DFT results

formula & space group & theory & formation energy [eV per atom] \\
\hline
AgCu2CrO4 & C2/c & PBE+U & -1.1 \\